Calculated properties

crystal; space group; system; theory; result
CoIr2Pd3; R32; on the lattice of CoNi2Pd3; hybrid DFT (HSE06); "density of states within about 0.2 eV of the Fermi level 0.530 states/eV per atom; spin polarisation near the Fermi level -50.72 %; largest spin moment on one atom 2.341 μB"
Sr2CoGe; R3m; +2% uniaxial strain along [0001], other dimensions held; DFT (r2SCAN); "density of states within about 0.2 eV of the Fermi level 0.992 states/eV per atom; energy relative to the unstrained cell 1.572 meV/atom; uniaxial stress, positive in tension 0.809 GPa"